Calculated properties

Formula	System	Theory	Remark	Result
Be-doped 3C-SiC (F-43m) with 6.25% of the Si sites substituted (3.0×10²¹ cm⁻³)	ordered neutral dopants, r2SCAN lattice parameters of the pristine host, site symmetry -43m, spin-orbit coupling neglected	DFT (r2SCAN)	not checked against measurements; another form is close in energy, and other methods may prefer it	valence-band shift ΔEv relative to the undoped crystal, aligned at the host cores 0.337 eV; Bloch character retained by the valence band edge 84 %; projection of the VBM state onto Be 4.5 %; VBM exchange splitting ΔEex (minority − majority) 0.050 eV; doping-induced conduction band edge shift (aligned at the host cores) 0.313 eV; spectral weight retained by the conduction band edge 99 %
O-doped 2H-MoSe₂ (P63/mmc, 6.25% of Se sites substituted, 2.0×10²¹ cm⁻³)	layered crystal in bulk form, neutral dopant superlattice, r2SCAN+rVV10 cell parameters of the undoped host, SOC excluded	r²SCAN on r²SCAN+rVV10 geometries	not checked against measurements	valence-band shift ΔEv relative to the undoped crystal, aligned at the host cores 0.167 eV; Bloch character retained by the valence band edge 82 %; projection of the VBM state onto O 8.4 %; doping-induced conduction band edge shift (aligned at the host cores) 0.113 eV; spectral weight retained by the conduction band edge 85 %; O contribution to the conduction band minimum 1.2 %
Sn-doped InSb (F-43m, 4.5×10²⁰ cm⁻³, 3.12% of Sb sites substituted)	ordered neutral dopants, r2SCAN+rVV10 lattice parameters of the pristine host, spin-orbit coupling neglected	LAK on r²SCAN geometries	not checked against measurements	valence-band shift ΔEv relative to the undoped crystal, aligned at the host cores 0.096 eV; Bloch character retained by the valence band edge 95 %; projection of the VBM state onto Sn 4.7 %; doping-induced conduction band edge shift (aligned at the host cores) 0.063 eV; spectral weight retained by the conduction band edge 98 %; Sn contribution to the conduction band minimum 1.1 %
ZnSe (F-43m) with Na on 1.56% of the Zn sites (3.4×10²⁰ cm⁻³)	periodic array of neutral dopants, at the undoped r2SCAN lattice, no spin-orbit coupling	LAK on r²SCAN geometries	not checked against measurements	valence-band shift ΔEv relative to the undoped crystal, aligned at the host cores 0.054 eV; Bloch character retained by the valence band edge 91 %; projection of the VBM state onto Na 0.1 %; doping-induced conduction band edge shift (aligned at the host cores) 0.048 eV; spectral weight retained by the conduction band edge 98 %; Na contribution to the conduction band minimum 0.1 %
Sn-doped AlAs (F-43m, 6.8×10²⁰ cm⁻³, 3.12% of Al sites substituted)	periodic charge-neutral doping, pristine r2SCAN lattice constants, SOC not included	TASK on r²SCAN geometries	not checked against measurements; dopant states pin the Fermi level, so the carrier count is an estimate	valence-band shift ΔEv relative to the undoped crystal, aligned at the host cores -0.017 eV; Bloch character retained by the valence band edge 99 %; projection of the VBM state onto Sn 1.2 %; VBM exchange splitting ΔEex (minority − majority) 0.014 eV; doping-induced conduction band edge shift (aligned at the host cores) -0.046 eV; spectral weight retained by the conduction band edge 99 %
heavily Bi-doped Si₃Ge (P-4m2) with 1.56% substitution on the Ge sublattice (1.9×10²⁰ cm⁻³)	ordered alloy phase, periodic dopants in the neutral charge state, undoped r2SCAN lattice vectors, spin-orbit effects omitted	LAK on r²SCAN geometries	not checked against measurements	valence-band shift ΔEv relative to the undoped crystal, aligned at the host cores -0.006 eV; Bloch character retained by the valence band edge 100 %; projection of the VBM state onto Bi 0.5 %; doping-induced conduction band edge shift (aligned at the host cores) -0.079 eV; spectral weight retained by the conduction band edge 92 %; Bi contribution to the conduction band minimum 4.8 %
ZnTe (F-43m) with Na on 3.12% of the Zn sites (5.6×10²⁰ cm⁻³)	periodic array of neutral dopants, at the undoped r2SCAN+rVV10 lattice, no spin-orbit coupling	TASK on r²SCAN geometries	not checked against measurements	valence-band shift ΔEv relative to the undoped crystal, aligned at the host cores 0.061 eV; Bloch character retained by the valence band edge 95 %; projection of the VBM state onto Na 0.1 %; doping-induced conduction band edge shift (aligned at the host cores) 0.037 eV; spectral weight retained by the conduction band edge 89 %; Na contribution to the conduction band minimum 0.0 %
In₂O₃ in the Ia-3 structure with 3.12% substitution of In by Te (9.5×10²⁰ cm⁻³)	periodic supercell, dopant charge state q = 0, site next to 6 O, undoped r2SCAN cell parameters, site point group 3, SOC not included	LAK on r²SCAN geometries	not checked against measurements; another form is close in energy, and other methods may prefer it	valence-band shift ΔEv relative to the undoped crystal, aligned at the host cores -0.042 eV; Bloch character retained by the valence band edge 92 %; projection of the VBM state onto Te 0.2 %; doping-induced conduction band edge shift (aligned at the host cores) 0.390 eV; spectral weight retained by the conduction band edge 65 %; Te contribution to the conduction band minimum 8.7 %